{"formula": "Ga₂CoZr₆", "sg": "No. 189", "case": "(112̄1) surface", "xc": "r2SCAN meta-GGA", "specific surface energy [J/m²]": 1.75}
{"formula": "Cd4Se3S", "sg": "Pmn21", "case": "(100) surface", "xc": "r2SCAN+rVV10", "specific surface energy [J/m²]": 0.46}
{"formula": "CdBeSe2", "sg": "Pna21", "case": "(100) surface", "xc": "r2SCAN meta-GGA", "specific surface energy [J/m²]": 0.38}
{"formula": "V3Al2C", "sg": "P4132", "case": "(221) surface", "xc": "r2SCAN meta-GGA", "specific surface energy [J/m²]": 2.52}
{"formula": "ZnPdGd", "sg": "No. 189", "case": "(202̄1) surface", "xc": "r2SCAN meta-GGA", "specific surface energy [J/m²]": 1.18}
{"formula": "PtNb₈Ta₇C₁₆", "sg": "No. 2", "case": "(301) surface", "xc": "r2SCAN meta-GGA", "specific surface energy [J/m²]": 1.48}
{"formula": "AlGa₇Mg₁₆P₈N₃₂", "sg": "No. 8", "case": "(110) surface", "xc": "r2SCAN meta-GGA", "specific surface energy [J/m²]": 1.48}
{"formula": "MoIn₃₁Te₁₆S₃₂", "sg": "No. 8", "case": "(111̄) surface", "xc": "r2SCAN+rVV10", "remark": "may be polar", "specific surface energy [J/m²]": 0.54}